Computed values

* monoclinic NbTe₂ [C2/m]: r²SCAN, from the optical spectrum intraband plasma frequency 2.18 eV